Computed values

* trigonal IrO6PuSr (space group P-31c, No. 163): r2SCAN+U V_zz at the Ir nucleus 22.0 ×10²¹ V/m², η_Q(Ir) 0.55